Calculated properties

Crystal & Symmetry & Case & Method & Remark & Result \\
\hline
Ti3Ga intermetallic & No. 221 & (111) slab, 9.2 Å slab & HSE & - & electronic DOS in a window of about ±0.2 eV centered on the Fermi energy 0.835 states/eV per atom \\
La2SeS3 & No. 44 & - & HSE & - & average distance from S to the nearest atom 2.619 Å \\
V3PO7 & - & thin (11-20)-oriented layer, thickness ≈ 8 Å, indices referred to the ordered cell & HSE & - & net magnetization 0.55 μB/atom \\
Nb3Ru intermetallic & No. 71 & - & r²SCAN & - & mean atomic volume 16.8 A^3/atom \\
CoCuIn2 intermetallic & No. 191 & neutral antisite indium on the cobalt sublattice (In_Co), relative to the pure elements, supercell of 36 atoms & SevenNet-l3i5 (machine-learned potential) & - & formation energy 0.46 eV \\
Ba5Ga2Bi5 intermetallic & No. 12 & (110) slab, 13.4 Å slab & LDA & doubtful: it includes the strain energy of another functional's geometry & E_surf 0.67 J/m² \\
CoNi3 intermetallic & No. 44 & (100) slab, 6.1 Å slab & r²SCAN & - & calculated energy gap 0.00 eV \\
Al2Zn3S5Se & No. 146 & neutral antisite aluminum on the zinc sublattice (Al_Zn), relative to the pure elements, supercell of 33 atoms & HSE & doubtful: it includes the strain energy of another functional's geometry & formation energy 1.68 eV \\
yttrium molybdenum oxide Y6MoO12 & No. 148 & lanthanum atom occupying an yttrium lattice site (La_Y), 16.7% La doping & LDA & - & calculated widest band gap in the vicinity of the Fermi level 2.409 eV; calculated E_LUMO − E_HOMO 2.409 eV \\
yttrium gold silicide YAuSi & - & thin (001)-oriented layer, film thickness ~12 Å, plane indexed on the ordered lattice, Nd replacing the outermost Y atoms & GGA-PBEsol & - & net magnetization 0.41 μB/atom \\
palladium gallium germanide Pd4Ga3Ge & No. 146 & neutral boron interstitial defect (B_i), 32-atom host supercell & r²SCAN & - & electronic DOS in a window of about ±0.4 eV centered on the Fermi energy 0.281 states/eV per atom \\
Sc2ZrAl5 intermetallic & No. 139 & neutral antisite zirconium on the scandium sublattice (Zr_Sc), 32-atom host supercell & MS-B86bl & - & electronic DOS in a window of about ±0.4 eV centered on the Fermi energy 0.475 states/eV per atom \\
Hg2SeS & Cm & - & MACE-MPA-0 (machine-learned potential) & - & shear modulus (VRH average) 12.75 GPa; Young's modulus (Voigt–Reuss–Hill average) 34.81 GPa; highest Γ-point phonon frequency of the simulation cell 235.3 1/cm; mixing energy relative to HgSe and HgS in the P63mc structure 2.136 meV per atom; Hill-averaged Poisson ratio 0.365; polycrystalline longitudinal elastic wave velocity vl 2.862 km s⁻¹ \\
ruthenium carbide RuC2 & No. 59 & - & LDA & - & mean atomic volume 9.1 A^3/atom \\
Co2Cu5 intermetallic & No. 71 & - & MACE-MPA-0 (machine-learned potential) & - & mean atomic volume 11.6 A^3/atom \\
Y2Zn2Al intermetallic & No. 127 & (100) slab, 13.8 Å slab & HSE & - & electronic DOS in a window of about ±0.2 eV centered on the Fermi energy 0.692 states/eV per atom \\